HSEsol predicts that CuLiNa2Te2 (#115) has a calculated direct band gap of 2.12 eV, a calculated band gap in the presence of spin-orbit coupling of 1.88 eV, a ρ_calc of 4.48 g/cm³ and a decomposition energy ΔEd (compound minus competing phases) of -6 meV atom⁻¹.
r²SCAN predicts that UNTe (#129) has a ρ_calc of 8.92 g/cm³ and an atomisation energy per atom of 5.50 eV/atom. In the lab, UNTe (PbFCl type, P4/nmm) shows a density of 10.24 g/cm³ (measured directly, not X-ray density, direct density measurement).
r2SCAN+rVV10 predicts that the (10-11) facet of hexagonal magnesium diboride has a work function φ of 3.6 eV.
the study of doping limits (r2SCAN, against HSE06's band edges) gives ZnSiP2 (Pna21) a p-type doping limit relative to the valence band maximum of -0.14 eV, an upper limit of the Fermi level under n-type doping, measured down from the CBM of 0.26 eV and a larger of the n-type and p-type doping limits of 0.26 eV.
derived from the study of a defect (r2SCAN, against HSE06's band edges), and from the study of self-trapping (r2SCAN, with the carrier's self-interaction removed) gives PZT 75/25 (#107) a reaction energy for replacement of a hole by a proton of -1.22 eV.
r2SCAN+rVV10 predicts that Th2CAs (#166) has a formation energy from the elements of -1.0 eV/atom.
r²SCAN predicts that Mn2Si3 (#116) has a formation energy from the elements of -0.1 eV/atom.
r²SCAN predicts that Al3Hg2Cu3Te8 (#81) has a total magnetic moment per atom of 0.0 Bohr magnetons per atom.
r2SCAN (on a learned potential's structures, which DFT didn't relax again where its forces were small, with any size correction from that potential's own relaxations) predicts that sodium orthotantalate (#217) has a lowest energy barrier for long-range migration of interstitial Cu of 0.55 eV.
r²SCAN gives the (110) facet of Pt4Co5Ge (#83) a work function φ of 4.7 eV.
r²SCAN predicts that Co3Fe5 (#229) has a total magnetic moment per atom of 2.4 Bohr magnetons per atom.
r²SCAN predicts that CrScO4Cl (#2) has a total magnetic moment per atom of 0.0 Bohr magnetons per atom.